tetragonal thallium indium telluride, +3% shear strain between [100] and [001] by PBE → hole mass (harmonic mean over directions) 0.435 m_e, energy relative to the unstrained cell 1.022 meV/atom, shear stress 0.317 GPa
NaLi2F3 (Immm) by PBEsol → hole mass (harmonic mean over directions) 2.155 m_e, shear modulus (Hill average) 36.09 GPa, Young's modulus (Hill average) 90.31 GPa
Cu2ZnHfS4 (I-4) by PBEsol (remark: doubtful) → hole mass (harmonic mean over directions) 0.805 m_e
Al4Sb3As (P-43m) by PBE → hole mass (harmonic mean over directions) 0.164 m_e, shear modulus (Hill average) 30.86 GPa, Young's modulus (Hill average) 77.53 GPa, elastic constant C11 82.05 GPa, elastic constant C12 38.42 GPa
ordered Mg0.4Zn0.6O (R3m), -2% uniaxial strain along [0001] by PBEsol+D3 → hole mass (harmonic mean over directions) 0.807 m_e, energy relative to the unstrained cell 2.372 meV/atom, uniaxial stress, positive in tension -3.192 GPa
collinsite (Ca2MgH4P2O10) by PBEsol → hole mass (harmonic mean over directions) 2.886 m_e
In2AlPAs2 (I-4m2) by LDA → hole mass (harmonic mean over directions) 0.109 m_e, shear modulus (Hill average) 34.50 GPa, Young's modulus (Hill average) 88.52 GPa, elastic constant C11 121.7 GPa, elastic constant C12 30.29 GPa
HfSnGeSi3N8 (Pm) by PBE (remark: doubtful) → hole mass (harmonic mean over directions) 1.636 m_e